Calculated properties

When N at an interstitial site in zinc-blende SiC (μ_tot(q = +2) = 1 μB, μ_tot(q = +1) = 0 μB) is calculated with DFT (r2SCAN) (remark: the spin is unsure; a lower electronic state was found; this method missed its lab check), the ε(+2/+1) − E_v is 0.14 eV and the E_c − ε(+2/+1) is 1.58 eV.

When the homogeneous gas-phase protolytic reaction between MoF5 and N2H4 producing Mo(NH2NH)F4 and HF is calculated with transition-state theory with Eckart tunneling on CCSD(T)//ωB97X-D3(BJ) (remark: the same calculation in ωB97M-V missed its lab check on rates; overstated, as the saddle lies below the reactants; its basis overbinds saddles with such heavy atoms, so the barrier is probably too low), the decadic logarithm of the reaction rate constant in cm³ per molecule per second at 100 °C in the high-pressure limit is -9.6, the decadic logarithm of the reaction rate constant in cm³ per molecule per second at 200 °C in the high-pressure limit is -10.4, the decadic logarithm of the reaction rate constant in cm³ per molecule per second at 300 °C in the high-pressure limit is -11.2 and the decadic logarithm of the reaction rate constant in cm³ per molecule per second at 400 °C in the high-pressure limit is -11.7.

When an O atom (neighbours Ga at 1.83 Å (which has 4 O), Ga at 1.88 Å (4 O), Ga at 1.99 Å (6 O); 2.36 Å from the defect) at interstitial H (charge -1; as H on metal; nearest metals Zn at 1.6 Å, Ga at 1.7 Å, Ga at 3.0 Å, Ga at 3.1 Å and Ga at 3.6 Å) in a-GaZnO (Ga:Zn = 5:1) is calculated with HSE06 ΔSCF on r2SCAN geometries (remark: not checked against measurements; a learned potential made the glass; usually not the lowest form at this charge; without the cell's charged background, about 0.2 eV higher per unit of positive charge), the O 1s chemical shift in binding energy, referenced to the average of all O sites in the defect-free film is -0.41 eV.

We ran DFT (r2SCAN) on Al3Sc (Pm-3m) (L12, (110)[001] shear, remaining stress components relaxed to zero) (remark: past the first instability in r2SCAN) and found that its minimum Al–Al distance at maximum stress among atoms that are neighbors in the unstrained crystal is 2.68 Å, its largest separation of initially neighboring aluminum atoms at the highest stress reached is 3.39 Å, its shortest Al–Sc bond length at peak stress among bonds present in the unstrained crystal is 2.68 Å and its maximum Al–Sc bond length at peak stress (bonds as defined in the unstrained crystal) is 3.39 Å.

When hexagonal 2H-MoTe2 (P63/mmc) with Mo sites 3.12% occupied by V (4.1×10²⁰ dopants/cm³) (layered crystal in bulk form, neutral dopant superlattice, r2SCAN+rVV10 cell parameters of the undoped host, SOC excluded) is calculated with TASK on r2SCAN+rVV10 geometries (remark: not checked against measurements), the distance of the Fermi level below the top of the valence band when as many holes are added to the undoped host's rigid bands is 0.113 eV and the rigid-band DOS at E_F of the host at the same p-type carrier concentration is 6.8e+21 per eV per cm³.

When the transition state of the gas-phase ligand exchange PtH2(MeCp)(CH3) + SiH4 → PtH3(MeCp) + SiH3CH3 (reaction path with spin multiplicity 1) is calculated with ωB97X-D3(BJ), the magnitude of the imaginary wavenumber is 298 cm⁻¹, the d(Pt–Si) of the additional bond between the reactants is 2.46 Å, the Mayer bond order of the additional Pt–Si bond between the two reactants is 0.47 and the net charge of the first reactant fragment from Hirshfeld population analysis is 0.13 e.

We ran DFT (r2SCAN) on a free-standing 1.09 nm thick (112) film of NbP (I41md) (10 atomic layers, unlike faces with the top one Nb-terminated, with 3.4 H atoms/nm² adsorbed in an ordered layer on the top face) (remark: magnetic here, unlike the bulk, perhaps spuriously) and found that its H height above the topmost atom of the film is 1.02 Å and its minimum distance between adsorbed H and its nearest Nb neighbor is 1.94 Å.

We ran rev-vdW-DF2 on Al(CH3)3Cl adsorbed on Al/Cu-terminated η2-CuAl(001) (axes b < c < a) (remark: this method missed its lab check) and found that its formation energy relative to Al(s), CH4(g), HCl(g) and H2(g) is -0.77 eV.

We ran r2SCAN+rVV10 on Cu2O(111) (initially clean) + 2.4 HBr(ads) per nm² (surface unit cell of 1.24 nm²) (remark: a rebuilt layer, which a real surface needn't reach; from a provisional projection) and found that its initial (pre-modification) average ICOHP of the surviving Cu–Cu back bonds of a lifted surface Cu that gains 2 Br from the added atoms is -0.75 eV and its ⟨ICOHP⟩ of intact backbonds to Cu after modification (lifted surface Cu bound to 2 added Br) is -0.06 eV.

We ran DFT (r2SCAN) on an In atom (bonded to 6 O; 3.96 Å from the defect) at an O vacancy holding one H (charge +1; as H on metal; the missing O was bonded to 2 In and 2 Ga; nearest metals In at 1.9 Å, Ga at 2.0 Å, In at 2.1 Å, Ga at 2.9 Å and Ga at 3.6 Å) in amorphous In-Ga oxide (In:Ga = 2:1) (remark: not checked against measurements; a learned potential made the glass; includes a lasting rearrangement of the glass; without the cell's charged background, about 0.2 eV higher per unit of positive charge; with the core hole its sign may differ) and found that its In 1s BE shift (initial state only) vs. mean In BE of the defect-free film is -0.36 eV and its initial-state In 1s core-level binding energy shift relative to the same atom in the defect-free structure is 0.06 eV.

We ran HSE06 ΔSCF on r2SCAN+rVV10 geometries on a surface Ga atom (bonded to 4 O, and to O of the adsorbate; 1.1 Å below the adsorbate-free surface's top heavy atom) beside the adsorbed product of the step O-MoF5* + H2O → O-MoF4(OH)* + HF (earlier: MoF6 binds at O-H and loses F as HF) on non-crystalline InGaZnO4 carrying 6.9 OH per nm² of surface (adsorbed at an areal density of 0.86/nm²) (remark: its lab check passed, but had no case like this; one small patch, and a learned potential made the glass; the surface is metastable, as it has a lower form; the product may have lower forms) and found that its XPS chemical shift of Ga 2p3/2 from the substrate component is 0.56 eV.

When an O atom (bonded to 3 In; 3.74 Å from the defect) at interstitial H (charge -1; as a hydroxyl; nearest metals In at 2.6 Å, In at 2.8 Å, In at 2.8 Å, In at 2.8 Å and In at 2.8 Å) in a-InZnO (In:Zn = 5:1) is calculated with LAK on r2SCAN geometries (remark: such values missed their lab check; a learned potential made the glass; it may ionize in a larger cell; metals trap two of the electrons, and in HSE06 such forms are almost never as stable as charge +1; includes a lasting rearrangement of the glass; the sign means little, as η is near 1), the NQCC C_Q for ¹⁷O is -2.35 MHz.

When Pd at an interstitial site in ordered Hf0.5Zr0.5O2 (Cmmm) is calculated with r2SCAN with HSE06 band edges (remark: a lower state may be missing; a charge may not be stable), the ZPL (e⁻ capture at q = +2) is 2.70 eV, the relaxation energy E_rel (electron capture, initial charge +2) is 1.34 eV and the emission linewidth at 300 K for electron capture by the +2 charge state is 0.75 eV.

When cubic ZnS (F-43m) with Cl on 1.56% of the S sites (4.0×10²⁰ cm⁻³) (periodic array of neutral dopants, at the undoped r2SCAN lattice, no spin-orbit coupling) is calculated with DFT (r2SCAN) (remark: not checked against measurements), the VBM shift upon doping, with host-core alignment is -0.023 eV, the unfolded weight at the valence band edge E_v is 97 %, the proportion of the VBM wavefunction residing on Cl is 0.2 %, the ΔE_CBM (doped minus undoped, host cores aligned) is -0.055 eV, the spectral weight P_Km(k) of the conduction band edge state is 99 % and the Cl contribution to the conduction band minimum is 1.0 %.

When Cr on the La site in A-type La2O3 (charge -2, spin 5/2, about C1 symmetry, nucleus: O with 5 La at 2.42 to 2.80 Å, 3.0 Å from the atom with the most spin) is calculated with DD-PBE0 on HSE06 geometries (remark: this charge is never the stable one; the ground state is unsure), the ¹⁷O Fermi contact term is -5.54 MHz, the ¹⁷O anisotropic hfi parameter (A∥ − a)/2 is -1.35 MHz, the ¹⁷O C_Q is 0.98 MHz and the Voronoi atomic spin population ρ is 0.060 electrons.

We ran ωB97M-V/SMD//B3LYP-D4 on the second intermediate in the aqueous cleavage of the Si-N bond of Si(OSiH3)(NH2)2-NHSiH3 (a cluster model of silicon oxynitride) by H2PO4⁻ (3 further explicit waters, etchant at 1 mol/L, associative path; at this point: adduct) and found that its Si(central)–N(leaving) Wiberg index is 0.44, its intrinsic atomic orbital partial charge on the central silicon atom is 1.78 e and its q_IAO(leaving N) is -0.95 e.

We ran HSE06 on r2SCAN geometries on a Ga atom (bonded to 4 O; 3.90 Å from the defect) at an O vacancy (charge +2; the missing O was bonded to 1 In, 1 Ga and 1 Zn; nearest metals Zn at 2.2 Å, In at 2.4 Å, Ga at 2.7 Å, Ga at 3.2 Å and Ga at 3.8 Å) in a-InGaZnO (In:Ga:Zn = 1:4:1) (remark: such values missed their lab check; a learned potential made the glass) and found that its C_Q(⁷¹Ga) is -8.9 MHz.

When an O atom (bonded to 2 Ga and 1 Zn; 2.55 Å from the defect) at interstitial H (charge +1; as a hydroxyl; nearest metals Zn at 2.3 Å, Zn at 2.4 Å, Zn at 2.4 Å, Zn at 2.6 Å and Ga at 3.6 Å) in a-GaZnO (Ga:Zn = 1:1) is calculated with LAK on r2SCAN geometries (remark: such values missed their lab check; a learned potential made the glass), the NQCC C_Q for ¹⁷O is 4.89 MHz.

We ran LDA on r2SCAN+rVV10 geometries on La-for-Hf substitution at the (010)-plane 180° ferroelectric domain wall in o-phase (Pca2_1) HfO2 (tetragonal pattern preserved, polar layers aligned, ε = -2% biaxial ⊥ polar axis, q = -1, site (0, 0, 0) in the non-polar parent cell, 52 Å² of wall per defect) (remark: not checked against measurements; the wall slides freely from some places; uncorrected for its images' field, which can attract the wall) and found that its defect binding energy at the domain wall, where positive values favor binding is 0.418 eV.

We ran DFT (r2SCAN) on S on O's site next to Y on Hf's site in monoclinic HfO2 (P21/c) (in its lowest form at each charge) (remark: not checked against measurements) and found that its ε(+1/-1) − E_v is 1.46 eV, its pressure coefficient of the energy separation from the VBM up to the (+1/-1) level is -25 meV/GPa and its d(E_C − E_T)/dp, +1/-1 level is 30 meV/GPa.

When an O atom (bonded to 2 In and 1 Ga at 1.87 to 2.09 Å) in amorphous In-Ga-Zn oxide (In:Ga:Zn = 2:1:2) (defect-free, quenched sample 7) is calculated with DFT (r2SCAN) (remark: such values missed their lab check; a learned potential made the glass), the NQCC C_Q for ¹⁷O is 5.06 MHz and the asymmetry parameter of the nuclear quadrupole interaction is 0.17.

We ran HISS on a vacancy on the O sublattice complexed with Mg on the Zn site in B4 ZnO (μ_tot(q = +2) = 0 μB, μ_tot(q = +1) = 1 μB) (remark: one charge is never the lowest (negative U); the pair isn't bound at some charges; such barriers missed their lab check, and real ones can be far lower) and found that its classical hole-capture energy barrier from the crossing of the configuration-coordinate curves, initial charge +1 is 0.31 eV.

When N on Ge's site next to Sn on Ge's site in diamond-cubic Ge (Fd-3m) (net spin 1 μB at charge 0 and 0 μB at charge -1) is calculated with hybrid DFT (HSE06) (remark: one vibration describes it poorly; from an extrapolated curve; such barriers missed their lab check, and real ones can be far lower), the classical hole-capture energy barrier from the crossing of the configuration-coordinate curves, initial charge -1 is 0.00 eV.

When an ordered monolayer of the phosphonic acid C7H9O3P (R-PO(OH)2 → RPO3H* + ½ H2, R = benzyl) on (110) face of bare tungsten (3.54 molecules/nm², 1 per cell) is calculated with optB88-vdW on rev-vdW-DF2 geometries (remark: not checked against measurements; noisy by about 0.05 eV), the bare-substrate work function is 5.06 eV.

When GeH4 adsorbed on Si(100)-(2×1), with one NH2 and one H on each dimer, and every NH2 on the same side of the row (coverage 0.85 per nm², intact) is calculated with r2SCAN+rVV10, the adsorption-induced deformation energy of the surface is 0.01 eV, the E_def(adsorbate) is 0.00 eV, the interaction energy of the deformed adsorbate and surface is -0.20 eV, the nonlocal dispersion component of E_ads is -0.15 eV, the ZPE change on adsorption is 0.03 eV and the highest-frequency harmonic mode of the adsorbate is 2179 cm⁻¹.

We ran harmonic transition-state theory on rev-vdW-DF2 on breakdown of AlH2(CH3) already adsorbed on Al/Ru-terminated RuAl(110) into AlH2* and CH3* (remark: this method missed its lab check on barriers; a bond is so stretched that an adsorbate may be little more than its pieces; the barrier may be far too high, as the path may not begin at the reactant's lowest pose; no saddle, as the path falls straight to the products) and found that its log10(k_f/s⁻¹) at 200 °C is -1.3, its log10(k_f/s⁻¹) at 300 °C is 0.9 and its log10(k_f/s⁻¹) at 400 °C is 2.5.

We ran hybrid DFT (HSE06) on a Ge vacancy near the interface of SiO2 on Si0.5Ge0.5(001) strained to Si (9.0 Å into the Si0.5Ge0.5 from interface 2, at a site bonded to 2 Ge + 2 Si) (remark: one site in one model; one charge is only metastable; a nearby site is lower; a lower state of another sort isn't counted; this method missed its lab check) and found that its trap energy E_T − E_v in Si0.5Ge0.5 band-edge reference, vertical transition +1 → 0 is 0.00 eV, its reorganization energy in the final charge state, q = +1 → 0 is 0.28 eV, its trap energy E_T − E_v in Si0.5Ge0.5 band-edge reference, vertical transition 0 → +1 is -0.54 eV, its reorganization energy in the final charge state, q = 0 → +1 is 0.25 eV and its configuration coordinate displacement ΔQ for the +1/0 transition is 7.5 amu^½ Å.

We ran HSE06 on r2SCAN geometries on an O atom (bonded to 3 In; 2.75 Å from the defect) at interstitial H (charge -1; as a hydroxyl; nearest metals In at 2.7 Å, In at 2.8 Å, Zn at 2.9 Å, In at 3.2 Å and In at 3.3 Å) in amorphous In-Ga-Zn oxide (In:Ga:Zn = 10:1:1) (remark: such values missed their lab check; a learned potential made the glass; it may ionize in a larger cell; metals trap two of the electrons, and in HSE06 such forms are almost never as stable as charge +1) and found that its NQCC C_Q for ¹⁷O is 4.24 MHz.

We ran r2SCAN+rVV10 on antipolar o-Hf0.5Zr0.5O2 (Pbca) containing 3.12% Al and 3.12% Sc on a cation basis plus compensating V_O on 1.56% of the O sublattice (relaxed lattice parameters and positions (zero stress), one Hf15Zr15AlScO63 SQS, no configurational averaging) (remark: not checked against measurements) and found that its shortest edge length of the pseudo-cubic unit cell is 5.005 Å, its intermediate axis length of the pseudocubic unit cell is 5.063 Å and its largest pseudocubic lattice parameter is 5.223 Å.

When interstitial O near the interface of SiO2 on the polar faces of 4H-SiC (0.3 Å into the 4H-SiC from interface 1, the Si face, (0001), of 4H-SiC against SiO2, bonded to 1 C + 1 Si at charge 0, bonded to 2 Si at charge -2) is calculated with hybrid DFT (HSE06) (remark: one site in one model; its rebonding leaves an atom further out short of a bond), the total spin magnetization in charge state -1 is 1 μB, the O–Si bond length, the shortest bond of the O atom, in charge state -1 is 1.657 Å, the q_IAO(O), charge state -1 is -0.90 e and the Hirshfeld spin on the main spin-bearing atom, C, q = -1 is 0.54 μB.

We ran r2SCAN+rVV10 on a free-standing (100) film of 6 cation layers cut from β (C2/m) Ga2O3 (indexed on a 12.2 × 3.0 × 5.8 Å cell, 2×1 cell, bare, doped with 1 Mg for Ga and 1 interstitial H per 35 Å² cell, dopants in the second cation layer) (remark: not checked against measurements; the k-mesh can miss a band edge) and found that its ionization energy of the surface near the dopants is 7.20 eV, its ionization potential on the side away from the dopants is 7.09 eV, its electron affinity (E_vac − E_C), near-dopant face is 4.50 eV, its electron affinity χ on the far side of the film is 4.40 eV and its computed bandgap energy (counting any surface states) is 2.7 eV.

When the homogeneous gas-phase protolytic reaction between TiCl4 and PH3 producing Ti(PH2)Cl3 and HCl is calculated with transition-state theory with Eckart tunneling on CCSD(T)//ωB97X-D3(BJ) (remark: the same calculation in ωB97M-V missed its lab check on rates; its basis overbinds saddles with such heavy atoms, so the barrier is probably too low), the decadic logarithm of the reaction rate constant in cm³ per molecule per second at 100 °C in the high-pressure limit is -35.0, the decadic logarithm of the reaction rate constant in cm³ per molecule per second at 200 °C in the high-pressure limit is -30.3, the decadic logarithm of the reaction rate constant in cm³ per molecule per second at 300 °C in the high-pressure limit is -27.1 and the decadic logarithm of the reaction rate constant in cm³ per molecule per second at 400 °C in the high-pressure limit is -24.9.